DFT results

amorphous InGaZnO4 (cooled at 270 K/ps), Ga atom (bonded to 4 O; 2.54 Å from the defect) at an O vacancy with one H 4.6 Å away (charge +1; as H on metal; the missing O was bonded to 1 In and 3 Zn; the metals nearest to the vacant site are Zn at 1.9 Å, Zn at 2.3 Å, In at 2.6 Å, Zn at 2.9 Å and Ga at 3.2 Å) by DFT (r2SCAN) (remark: not checked against measurements; a learned potential made the glass; includes a lasting rearrangement of the glass; without the cell's charged background, about 0.2 eV higher per unit of positive charge; with the core hole its sign may differ) -> initial-state Ga 1s binding-energy shift (relative to its element's mean in the defect-free film) -0.12 eV, initial-state Ga 1s binding-energy shift (relative to the same atom without the defect) -0.03 eV
TeO2(C2H3O2)(OH)3²⁻ ion in water solution, octahedral, singlet, ligand bound by 1 carboxyl O; ligand, in any protonation state: acetate by ωB97M-V/SMD//B3LYP-D4 with no outer waters -> intrinsic atomic orbital charge on Te 2.73 e, intrinsic atomic orbital charge on the acetate ligand -0.68 e, mean intrinsic atomic orbital charge per oxo ligand -1.19 e, mean intrinsic atomic orbital charge per hydroxide ligand -0.55 e, intrinsic atomic orbital charge on the most positive H 0.396 e
O-vacancy–2F complex near the interface of an orthorhombic Hf0.5Zr0.5O2(100) layer on amorphous Al2O3, a-Al2O3 side of interface 1, d = 0.7 Å by hybrid DFT (HSE06) (remark: one site in one model; not checked against measurements) -> binding energy (positive if bound) relative to 2 free F atoms (charge +1 before and after) 8.60 eV, binding energy (positive if bound) relative to 2 free F atoms (charge 0 before and after) 12.17 eV, binding energy (positive if bound) relative to 2 free F atoms (Fermi level at the CBM of orthorhombic Hf0.5Zr0.5O2) 12.17 eV
Ir (430) surface (Fm-3m, cubic), non-reconstructed, misoriented from the (110) plane by r2SCAN+rVV10 on rescaled PBEsol geometries (remark: not checked against measurements) -> work function 5.00 eV [measured: Ir (phase not stated): work function 5.4 eV (value at 0 K, vacuum thermionic emission)]